Computed values

platinum ditelluride (P-3m1)
functional: vdW-DF-cx
density of states within about 0.2 eV of the Fermi energy: 0.421 states/eV per atom

TiMoC (P31m), on the lattice of HfMoC
functional: PBEsol
density of states within about 0.2 eV of the Fermi energy: 0.705 states/eV per atom